First-principles data

Formula, Symmetry, Case, Theory, Remark, Result
Ca2Au3Al4Si2, No. 65, "(110) face, 4.1 Å slab", r2SCAN, -, mean nearest-neighbour distance 2.533 Å; vertical distance between the film's topmost and bottommost nuclei 3.038 Å; shortest nearest-neighbor distance 2.291 Å
Ga3Al5P8, No. 160, "neutral vacancy on the gallium sublattice (site 3 of 3), 48-atom supercell", PBEsol, "doubtful: the moment doesn't fit the electron count, so bands are partly filled on this k-mesh", M_tot per cell 0.750 μ_B; max. atomic spin moment ms 0.223 μ_B
Pd2AuCuSn4, No. 164, "(11-20) face, 10.3 Å slab", PBEsol, -, electron work function 4.59 eV
Au4Al3, No. 139, -, r2SCAN, -, V/N 16.5 Å³/atom
SrPdF4, I4/mcm, -, DD-RSH-CAM, -, calculated energy gap between occupied and unoccupied states 7.677 eV
In2V2O7, No. 12, "(110) face, 10.3 Å slab", vdW-DF-cx, doubtful: it includes the strain energy of another functional's geometry, surface energy γ 0.69 J m⁻²
CdZn4Se4Te, I-4m2, "(100) surface, 4.1 Å film", PBEsol, -, EA 3.53 eV
vacancy-ordered double perovskite Rb2ZrCl6, Fm-3m, "(111) surface, 11.7 Å film", r2SCAN+rVV10, -, surface energy γ 0.15 J m⁻²
AlB5N6, No. 5, "(100) face, 7.9 Å slab", HSE06, -, E_vac − E_VBM 7.70 eV
La5InAl4, P4/mmm, "neutral La vacancy (site 3 of 3), 40-atom cell, from the pure elements", r2SCAN+SOC, doubtful: it includes the strain energy of another functional's geometry, E_form 1.98 eV
Ca4H2F2Br3Cl, No. 42, -, SevenNet-0+D3(BJ) (machine-learned potential), doubtful: it relaxed to a cell whose proportions differ from the given one's by over 8%, K0 34 GPa
TiW7, No. 115, -, mBEEF, -, DOS within ~0.4 eV of EF 0.651 states/eV per atom
VPd3, No. 221, "lutetium incorporated on the vanadium sublattice, 1 in every 8 substituted", PBEsol, -, substitutional energy -2.53 eV
CaAl2Se4, No. 97, "(100) face, 3.7 Å slab", G0W0+BSE, -, binding energy of the lowest Q = 0 exciton 1.559 eV; lowest bright exciton energy 4.591 eV
Ca2Ag, -, "(10-10)-cut slab, ca. 7 Å thick", PBEsol, -, calculated energy band gap 0.00 eV
LiCa2NTe, P4/mmm, "Zn substituting for Li, 1 in 6", r2SCAN, -, calculated largest Eg near the Fermi energy 0.787 eV; calculated energy gap between occupied and unoccupied states 0.000 eV